## AlB2N2P in P3m1
PET-OMAD-S (machine-learned potential) results
elastic constant C44: 130.7 GPa
VRH Poisson's ratio: 0.254
theoretical Vickers hardness (Hv, empirical model): 18.43 GPa
speed of sound (longitudinal, polycrystalline): 10.81 km s⁻¹
transverse acoustic velocity vT in polycrystalline form: 6.206 km s⁻¹
θD from elastic constants: 972.6 K